Computed values

amorphous InGaZnO4 (cooled at 3 K/ps), O atom (bonded to 2 In, 1 Ga and 1 Zn at 1.85 to 2.19 Å), defect-free, quenched sample 4 / HSE06 on r2SCAN geometries (remark: such values missed their lab check; a learned potential made the glass; the sign means little, as η is near 1) / quadrupole coupling C_Q of ¹⁷O -2.61 MHz